First-principles data

formula, symmetry, method, density [g cm⁻³], E_coh [eV per atom]
As2P2Te, P21, DFT-r2SCAN, 4.04, 2.92